Calculated properties

* TaSn₂Tl₂O₅ (space group P2₁/c, No. 14): r2SCAN D_calc 8.59 g/cm³, formation energy with respect to competing phases 30 meV atom⁻¹, E_coh 5.06 eV per atom, density of states at the Fermi energy 0.12 per eV per atom